DFT results

formula & case & functional & theoretical band gap [eV] \\
\hline
Ag4Au & (001)-cut slab, approximately 10 Å thick, {100} in cubic notation, with palladium replacing the outermost silver & DFT-PBEsol & 0.0 \\